formula  space group  functional  compression modulus [GPa]
tetragonal Ag₂CuAsSe₄  I4̄2m, No. 121  r2SCAN+rVV10  60
tetragonal SrMn₂As₂  I4/mmm, No. 139  r2SCAN  51
tetragonal Rb₂AlF₅  P4/mmm, No. 123  r2SCAN  30
triclinic Li₄Mn₃Fe₃Nb₂O₁₆  P1, No. 1  r2SCAN  135
tetragonal BaMnCuAs₂  P4/nmm, No. 129  r2SCAN  55
TiNiSi-type LaPtSn  Pnma, No. 62  PBEsol  104
orthorhombic Hf₄CoN₂  Cmcm, No. 63  r2SCAN  202
monoclinic La₂Rh₃Ga₉  C2/c, No. 15  r2SCAN  116
tetragonal Ba₂ThS₆  P4₂/nmc, No. 137  r2SCAN  50
tetragonal HfPdCu  I4mm, No. 107  r2SCAN  164
tetragonal SmBi₂O₄Br  P4/mmm, No. 123  r2SCAN+D4  75
orthorhombic Na₂SnBi  Pbcm, No. 57  r2SCAN+rVV10  23
alpha-Ga₄GeO₈  -  r2SCAN  176
ZrCuSiAs-type LaZnAsO  P4/nmm  r2SCAN  75
Zr5AlSb3  P63/mcm  r2SCAN  118
monoclinic Sr₂AgGe₂  C2/m, No. 12  r2SCAN  42
hexagonal CaAgPb  P6̄m2, No. 187  r2SCAN  48
wurtsalt ZnZrN₂  -  r2SCAN  193
kesterite Cu₂CdSnS₄  -  r2SCAN+rVV10  75
monoclinic TiMo₂C₂  C2/c, No. 15  r2SCAN+rVV10  250
trigonal MgCdTeS  P3m1, No. 156  r2SCAN+rVV10  47
Ba3U2N6  I4/mmm  r2SCAN  88
Tm2Pd3In  P-3m1  r2SCAN  113
trigonal Bi₄InTe₇  P3̄m1, No. 164  r2SCAN+rVV10  32
hexagonal TmPt₂B  P6₂22, No. 180  r2SCAN  180
SrWN3  P1  r2SCAN+rVV10  116
Ti6AlSi  P-6m2  r2SCAN  130
orthorhombic Ba₃Ti₃O₈  Cmcm, No. 63  r2SCAN  120
orthorhombic TbAu₆Zn₆  Immm, No. 71  r2SCAN  113
V4IrC2  Cmcm  r2SCAN  271
hexagonal KCuSe  P6₃/mmc, No. 194  r2SCAN  40
monoclinic CuBeGaTe₃  Cm, No. 8  r2SCAN  56